First-principles data

According to DFT-PBE, a sheet of BiSbSe3 (+2% uniaxial strain along a shortest lattice vector) has an ionization energy of 5.71 eV. At the DFT-PBE level, a two-dimensional (2D) nanosheet of As2STe2 (remark: doubtful) shows an ionization energy of 5.91 eV. At the DFT-PBE level, a two-dimensional (2D) nanosheet of MoSSe (remark: doubtful) shows an ionization energy of 6.03 eV. At the DFT-r2SCAN level, a two-dimensional (2D) nanosheet of ordered SnS1.5Se0.5 (remark: doubtful) shows an ionization energy of 6.54 eV. According to DFT-PBEsol, a sheet of GeSe (on the lattice of GeS) has an ionization energy of 3.55 eV. At the DFT-PBEsol level, a two-dimensional (2D) nanosheet of ordered MoS1.5Se0.5 (remark: doubtful) shows an ionization energy of 5.59 eV. At the vdW-DF-C09 level, a two-dimensional (2D) nanosheet of GeS shows an ionization energy of 4.77 eV. According to DFT-PBEsol, a two-dimensional (2D) nanosheet of BiSBr (strained +1.5% along both in-plane axes) has an ionization energy of 6.73 eV. According to PBE+D3(BJ), a two-dimensional (2D) nanosheet of Bi2Te2Se (strained +2% along both in-plane axes) (remark: doubtful) has an ionization energy of 6.02 eV. At the DFT-PBE level, a two-dimensional (2D) nanosheet of GeBi2Te4 (strained +1% along both in-plane axes) (remark: doubtful) shows an ionization energy of 5.32 eV. According to DFT-PBEsol, a sheet of TiPtS2Se2 has an ionization energy of 5.28 eV. According to WC, a two-dimensional (2D) nanosheet of BiInTe3 (remark: doubtful) has an ionization energy of 4.54 eV. At the DFT-HSE06 level, a sheet of Ge3SnO4 (remark: doubtful) shows an ionization energy of 6.06 eV. At the WC level, a two-dimensional (2D) nanosheet of ordered In0.5Ga0.5Se (remark: doubtful) shows an ionization energy of 5.95 eV. According to DFT-PBE, a two-dimensional (2D) nanosheet of Mg2H2O3 (strained +0.75% along both in-plane axes) has an ionization energy of 3.86 eV. At the DFT-HSE06 level, a two-dimensional (2D) nanosheet of InTe (constrained to the InSe lattice) shows an ionization energy of 5.18 eV.